{"compound": "Nb2Ru3In", "space_group": "#123", "system": "neutral niobium-on-indium antisite defect, 24-atom simulation cell, with respect to the elemental phases", "method": "DFT (r2SCAN)", "formation energy [eV]": 0.61}
{"compound": "hexagonal perovskite Ba3LaRu2O9", "system": "neutral ruthenium vacancy, 30-atom simulation cell, with respect to the elemental phases", "method": "DFT-PBEsol", "formation energy [eV]": 6.24}
{"compound": "La2AuZnSi2", "space_group": "#187", "system": "neutral silicon vacancy (next to 3 Zn), 24-atom simulation cell, with respect to the elemental phases", "method": "MACE-MPA-0 (machine-learned potential)", "formation energy [eV]": 2.31}
{"compound": "GaB2P3", "space_group": "#8", "system": "neutral oxygen interstitial, 24-atom simulation cell, with respect to the elemental phases", "method": "SevenNet-0+D3(BJ) (machine-learned potential)", "formation energy [eV]": -1.22}